Calculated properties

Q: What does r²SCAN give for Y2RuAl4Ge2 (space group I4/mmm, tetragonal)?
A: The bulk resistivity at room temperature is 36 μΩ-cm.

Task: estimate the r²SCAN result for LaPdGe2 (space group Cmcm, orthorhombic).
Answer: temperature coefficient of resistivity at 300 K 0.35 % per K, resistivity ρ at T = 77 K 5.8 μΩ-cm, ρ_wire (8 nm, 300 K, best of three axes) 38 μΩ-cm, electronic mean free path λ at T = 300 K weighted by contribution to the current 6.2 nm, Drude relaxation time at 300 K 8.5 fs and electron thermal conductivity ke at 300 K (WF law) 25 W/mK